Within r2SCAN+SOC, TiGe3 (Cmcm) is found to have a volume of 16.8 Å³/atom.